Fe grain boundary diffusion along the Σ9 (221)[1-10] symmetric tilt boundary in fcc Cu by RPBE (remark: the same calculation in r2SCAN missed its lab check) => segregation energy from its most stable site in bulk Cu (negative if bound) -0.03 eV